Simulation summary

AM05 run on Ti5Si (Cmmm), at 5 GPa finished: calculated band gap = 0.00 eV
GAM run on rhombohedral GdHO (R-3m) finished: calculated band gap = 1.35 eV
r2SCAN+rVV10 run on monoclinic CrSn2Te6 (C2/m) finished: calculated band gap = 0.00 eV
r2SCAN run on tetragonal PtW8 (I4/mmm), at 12 GPa finished: calculated band gap = 0.00 eV